DFT results

| Formula | Case | Theory | Remark | Result |
|---|---|---|---|---|
| amorphous In-Zn oxide (In:Zn = 5:1) | metal with a share of the trapped electrons at interstitial H (charge -1; with two electrons trapped on metals) | HSE06 ΔSCF on r²SCAN geometries | not checked against measurements; a learned potential made the glass; without the cell's charged background, about 0.2 eV higher per unit of positive charge; most sites may ionize in a larger cell; most sites include a lasting rearrangement of the glass; most sites are probably less stable than at charge +1 | In 3d core-level shift (CLS) averaged over 13 In sites and referenced to the mean In binding energy in the defect-free film -0.45 eV; lowest In 3d chemical shift from the mean indium binding energy in the defect-free film (13 sites where the atom is indium) -0.80 eV; highest In 3d core-level shift among 13 In sites, relative to the mean In 3d binding energy of the defect-free film -0.12 eV; ΔEB(In 3d) relative to the In average in the defect-free film (mean of the 4 sites coordinated to 3 O) -0.38 eV; ΔEB(In 3d) relative to the In average in the defect-free film (mean of the 3 sites coordinated to 4 O) -0.58 eV; ΔEB(In 3d) relative to the In average in the defect-free film (mean of the 6 sites coordinated to 5 O) -0.43 eV |
| amorphous In-Ga-Zn oxide (In:Ga:Zn = 3:1:1) | In atom (neighbours O at 2.07, 2.14, 2.15, 2.29 and 2.38 Å; H at 1.89 Å; nearest metal Zn at 2.93 Å; 1.89 Å from the defect) at interstitial H (charge -1; as H on metal; nearest metals In at 1.9 Å, In at 2.0 Å, In at 2.7 Å, Zn at 2.9 Å and In at 3.2 Å) | HSE06 ΔSCF on r²SCAN geometries | not checked against measurements; a learned potential made the glass; usually not the lowest form at this charge; includes a lasting rearrangement of the glass; without the cell's charged background, about 0.2 eV higher per unit of positive charge | In 3d chemical shift in binding energy, referenced to the average of all In sites in the defect-free film -0.16 eV |
| amorphous indium-gallium oxide (2:1 In:Ga) | In atom (with a share of the trapped electrons; neighbours O at 2.07, 2.13, 2.17 and 2.34 Å; nearest metal Ga at 2.88 Å; 1.51 Å from the defect) at an O vacancy (charge 0; the missing O was bonded to 2 In and 1 Ga; nearest metals In at 1.5 Å, In at 1.8 Å, Ga at 1.9 Å, Ga at 3.5 Å and In at 3.6 Å) | LAK ΔSCF on r²SCAN geometries | not checked against measurements; a learned potential made the glass | In 3d chemical shift in binding energy, referenced to the average of all In sites in the defect-free film -0.72 eV |
| amorphous InGaZnO_x (In/Ga/Zn molar ratio 2/2/1) | In atom (neighbours O at 2.16, 2.17, 2.23, 2.25 and 2.34 Å; H at 1.84 Å; nearest metal Ga at 3.19 Å; 1.84 Å from the defect) at interstitial H (charge -1; as H on metal; nearest metals In at 1.8 Å, In at 1.9 Å, Ga at 2.7 Å, Ga at 3.2 Å and In at 3.4 Å) | HSE06 ΔSCF on r²SCAN geometries | not checked against measurements; a learned potential made the glass; usually not the lowest form at this charge; without the cell's charged background, about 0.2 eV higher per unit of positive charge | In 3d chemical shift in binding energy, referenced to the average of all In sites in the defect-free film -0.39 eV |